DFT results

Sc2HfPt3SnSb2 in #119 by an optimally tuned hybrid with spin-orbit coupling → calculated band gap 0.9 eV
(010) MnFeAl3Si surface in #38 by r2SCAN meta-GGA → surface energy 1.6 J/m²
Cs2NiO2 in #139 by r2SCAN+rVV10 → magnetic moment 0.0 μB per atom
(103) LiNb2S4 surface in #12 by r2SCAN+rVV10 → work function 5.3 eV